First-principles data

When TbAl2Ge2 (terbium aluminum germanide) in P-3m1, no. 164 is calculated with r²SCAN with the coupling to phonons, the Sommerfeld coefficient γ in r2SCAN is 4.42 mJ/(mol K²).
When Ti3VMoC5 (titanium vanadium molybdenum carbide) in R3m, no. 160 is calculated with r²SCAN with the coupling to phonons, the Sommerfeld coefficient γ in r2SCAN is 11.90 mJ/(mol K²).
We ran r²SCAN with the coupling to phonons on Ho4CSe3 in Cmmm, no. 65 and found that its Sommerfeld coefficient γ in r2SCAN is 7.15 mJ/(mol K²).
We ran r²SCAN with the coupling to phonons on ZrTi2Nb4In intermetallic in P4/mmm, no. 123 and found that its Sommerfeld coefficient γ in r2SCAN is 37.47 mJ/(mol K²).